Calculated properties

amorphous In-Zn oxide (In:Zn = 1:1), Zn atom (bonded to 4 O; 3.23 Å from the defect) at interstitial H (charge +1; as a hydroxyl; nearest metals In at 2.5 Å, In at 2.6 Å, In at 2.9 Å, In at 3.2 Å and Zn at 3.2 Å) by LAK on r2SCAN geometries (remark: such values missed their lab check; a learned potential made the glass; includes a lasting rearrangement of the glass) => electric quadrupole interaction constant C_Q(⁶⁷Zn) -14.9 MHz
amorphous In-Ga-Zn oxide (In:Ga:Zn = 3:1:2), O atom (bonded to 1 In and 2 Ga; 3.11 Å from the defect) at an O vacancy holding one H (charge +1; as H on metal; the missing O was bonded to 1 In, 1 Ga and 2 Zn; nearest metals Zn at 2.0 Å, Zn at 2.0 Å, In at 2.5 Å, Ga at 2.9 Å and Ga at 3.2 Å) by r²SCAN (remark: such values missed their lab check; a learned potential made the glass) => oxygen-17 quadrupolar coupling C_Q 5.32 MHz, EFG asymmetry parameter η 0.65
amorphous SiO₂ surface with an OH density of 4.1 nm⁻², reaction O-H* + AlMe3 → O-AlMe2* + CH4 (AlMe3 = trimethylaluminium) at a full inhibitor layer of (dimethylamino)trimethylsilane (bound by SiMe3(NMe2) + H* → SiC3H9* + C2H7N; 2.8 per nm²), supercell area of 1.45 nm² by r2SCAN+rVV10 (remark: one patch of a glass that a learned potential made; the slab has a lower form) => d(H–C) of the reacting pair at the TS 1.51 Å, d(Al–O) of the reacting pair at the TS 2.01 Å, d(O–H) of the reacting pair at the TS 1.12 Å, d(Al–C) of the reacting pair at the TS 2.08 Å
(Zn, Zr) co-doped layered hexagonal AlN with 12.5% Zn and 12.5% Zr on the cation sites, layers held flat, no applied stress, one SQS realization with cell contents Al₃₆Zn₆Zr₆N₄₈ by r2SCAN+rVV10 (remark: not checked against measurements) => energy referenced to the wurtzite polymorph 169.3 meV per formula unit
AlN(101̄0) with OH on every surface Al and H on every surface N, one per atom, reaction O-H* + MoO2Cl2 → O-MoO2Cl* + HCl (first ligand exchange), surface supercell of 0.93 nm² by r2SCAN+rVV10 (remark: this method missed its lab check on barriers) => activation energy from the adsorbed state 0.96 eV, transition state energy with respect to the isolated reactants -0.63 eV, reverse activation barrier measured from the adsorbed final state 0.15 eV, overall reaction barrier, maximum energy rise from any state to a subsequent state, including product desorption 1.12 eV
OH-terminated anatase TiO₂(001) (4.7 terminal OH nm⁻²), O atom (in ClMoO2; bonded to Mo; accepting an H bond from O) of the adsorbed product of the step O-H* + MoO2Cl2 → O-MoO2Cl* + HCl, 0.78 nm⁻² coverage by r2SCAN ΔSCF on r2SCAN+rVV10 geometries (remark: its lab check passed, but had no case like this; the real surface's full reconstruction is left out; the product may have lower forms) => O 1s XPS binding energy referred to the vacuum level of the surface before adsorption and calibrated to a single measured peak 537.01 eV, oxygen 1s core-electron binding energy shift (ΔCEBE) from the same level in the substrate 1.36 eV, initial-state contribution to the O 1s core-level shift relative to the substrate peak 1.05 eV, final-state relaxation term in BE(O 1s) − BE(substrate O 1s) 0.31 eV
P42/nmc-phase ZrO₂ whose cation sites are 12.5% La and whose O sites are 3.12% vacant, the vacancies compensating the dopant, on a (111) polar-phase template at -2% epitaxial strain, in its own energetically favored orientation, one Zr₂₈La₄O₆₂ quasirandom configuration by r2SCAN+rVV10 (remark: not checked against measurements; the tetragonal cell is distorted, and is tetragonal only on average) => shortest lattice parameter of the pseudocubic cell 5.137 Å, intermediate pseudocubic lattice parameter 5.151 Å, largest of the three pseudocubic cell lengths 5.234 Å
vanadium–manganese neutral-atom pair in isolation, lowest electronic state found, interaction energy divided by the bare nuclear Coulomb repulsion by scalar-relativistic r2SCAN (remark: not checked against measurements) => screening function φ(0.2 Å) 0.258, screening function φ(0.25 Å) 0.198, screening function φ(0.3 Å) 0.152, screening function φ(0.35 Å) 0.119, screening function φ(0.4 Å) 0.0953, screening function φ(0.45 Å) 0.0782
gas-phase dissociative electron attachment e⁻ + Hf(OMe)4(CO) → Hf(OMe)4⁻ + CO by ωB97M-V//ωB97X-D3(BJ) (remark: not checked against measurements) => thermochemical reaction threshold ΔE(0 K) 0.87 eV
ring fragment cyclo[C(CH(CH₃)₂)CHCHC(CH₂)CHCH] adsorbed on the Ru(0001) facet by rev-vdW-DF2 => shortest C-Ru distance (adsorbate C, surface Ru) 2.14 Å, maximum C-C bond length within the adsorbate 1.54 Å
Hf in place of one Ni atom 1.7 Å below the Ni/Si-terminated NiSi(111) surface, axes b < a < c, Hf relaxes off the site by BEEF-vdW on rescaled rev-vdW-DF2 geometries (remark: the same calculation in rev-vdW-DF2 missed its lab check on pure metals; a host atom moved far off its site) => substitution energy ΔE_sub (Hf source: solid Hf, Ni sink: bulk ferromagnetic Ni) 0.77 eV
alpha-gallium(III) oxide, phosphorus at the oxygen position (P_{O}) by r²SCAN => r_min(P–O), charge state q = +7 1.52 Å, displacement of P from the lattice site in charge state +7 2.21 Å, r_min(P–O), charge state q = +5 1.54 Å, displacement of P from the lattice site in charge state +5 1.36 Å, r_min(P–O), charge state q = +4 1.60 Å, displacement of P from the lattice site in charge state +4 1.36 Å
gas-phase reaction Mg(EtCp)2 + HF → Mg(EtCp)F + EtCpH by PBE0-D3(BJ) (remark: not checked against measurements; the saddle lies below the separated products; the reactants first form a complex; the barrier from the reactants' complex may be much higher) => apparent enthalpy barrier of the single step at 298 K, relative to infinitely separated reactants -36.5 kJ/mol, ΔS^‡ of the elementary step at 298 K and 1 bar, vs. separated reactants -137 J/(mol K)
an extra Ru atom in amorphous TiO2, charge 0, mean over cells' lowest sites by r²SCAN (remark: a learned potential made the glass) => q_Bader(Ru) 0.66 e, net spin magnetization 0 μB
dissociation of adsorbed C2 into 2 C adatoms on Si-terminated CoSi₂(111) by RPBE//rev-vdW-DF2 (remark: not checked against measurements; the surface itself rearranges) => ΔrE for separately adsorbed species 1.79 eV
OH-terminated amorphous Al₂O₃ (7.2 OH nm⁻²), Si atom (bonded to 3 Cl and Si) of intact adsorbed Si2Cl6, 0.90 nm⁻² coverage by PBEsol ΔSCF on r2SCAN+rVV10 geometries (remark: not checked against measurements; one small patch, and a learned potential made the glass; the surface is metastable, as it has a lower form; a bond of the surface opens) => Si 2p3/2 binding energy minus that of Si bonded to 3 Cl and Si in gaseous Si₂Cl₆ -1.62 eV